First-principles data

yttrium thiophosphate [C2/m] / HSE06 hybrid DFT / calculated layer band gap 2.85 eV
GaSbTe3 [P2_1/m] / HSE06 hybrid DFT / calculated layer band gap 0.67 eV
As2TeSe2 [R-3m] / HSE06 hybrid DFT / calculated layer band gap 1.05 eV
indium(III) selenide [P-3m1] / HSE06 hybrid DFT / calculated layer band gap 1.10 eV
scandium(III) selenide [R-3m] / HSE06 hybrid DFT / calculated layer band gap 2.29 eV
LiReO2F4 [P-42_1m] / HSE06 hybrid DFT / calculated layer band gap 5.03 eV
ZrGeTeSe3 [Cmc2_1] / r2SCAN+rVV10 / calculated layer band gap 1.06 eV / calculated layer least direct gap 1.08 eV / calculated layer band gap with spin-orbit coupling 1.00 eV
CaMn3Cl8 [R-3m] / HSE06 hybrid DFT / calculated layer band gap 4.93 eV